Calculated properties

Crystal  Symmetry  System  Functional  Remark  Result  observed
aluminium antimonide  -  temperature: 300  Boltzmann equation in r2SCAN  -  BTE-calculated mean phonon thermal conductivity κ$_{ph}$ at 300 K using the r²SCAN functional 61.50 W m-1 K-1; r2SCAN BTE phonon thermal conductivity κ$_{ph}$ in the direction of poorest heat conduction at 300 K 61.50 W m-1 K-1; max-to-min anisotropy ratio of the phonon thermal conductivity at 300 K from r²SCAN BTE calculations 1.00; average frequency-normalised phonon linewidth at 300 K (Boltzmann transport, r2SCAN) 0.17 %; wave-like tunneling fraction of the lattice thermal conductivity at 300 K from the Boltzmann transport equation with r2SCAN 0.41 %  thermal conductivity = 60 W/(m K) (sphalerite, 300 K)
chalcopyrite In$_{0.5}$Ga$_{0.5}$P  -  -  r2SCAN+rVV10  -  formation enthalpy -0.42 eV atom⁻¹  -
ordered Mg$_{0.5}$Cd$_{0.5}$Te$_{2}$  R-3, rhombohedral  temperature: 900, bands: hse06, carriers: electrons, doping: 19  r2SCAN's bands fitted to HSE06's (with spin-orbit coupling)  -  electronic band gap used (HSE06 hybrid functional, spin-orbit effects included) 1.34 eV  -
CuBe$_{2}$AlO$_{4}$  P-3m1, trigonal  -  r2SCAN  -  computed bandgap 2.70 eV  -
K$_{2}$Cu$_{2}$TiS$_{4}$  P4$_{2}$/mcm, tetragonal  -  r2SCAN+rVV10  -  calculated density 3.29 g cm⁻³; ΔE vs. competing phases -60 meV/atom; atomisation energy per atom 4.27 eV atom⁻¹  -
Zr$_{8}$Re  R-3, rhombohedral  -  r2SCAN  -  cell volume per atom 22.2 Å³/atom  -
CsCl$_{3}$  R-3m, rhombohedral  -  HSE06+D3  -  computed bandgap 4.02 eV  -
Mn$_{3}$H$_{2}$F$_{8}$  C2/m, monoclinic  temperature: 300  Boltzmann equation in PET-OMat, on a structure that the potential relaxed and DFT didn't  without scattering by spins  average phonon thermal conductivity at 300 K from Boltzmann transport with an ML potential 2.18 W m-1 K-1; MLIP-BTE lattice thermal conductivity κ$_{L}$ in the best-conducting direction at 300 K 3.31 W m-1 K-1; lowest directional lattice thermal conductivity at 300 K from the Boltzmann transport equation with a machine-learning interatomic potential 1.40 W m-1 K-1; MLIP-based Boltzmann-transport lattice thermal conductivity anisotropy (highest/lowest direction) at 300 K 2.36; average lattice thermal conductivity without isotope scattering at 300 K from the Boltzmann transport equation with a machine-learned interatomic potential 2.19 W m-1 K-1; lattice contribution to the a-axis thermal conductivity at 300 K (MLFF + BTE) 1.78 W m-1 K-1  -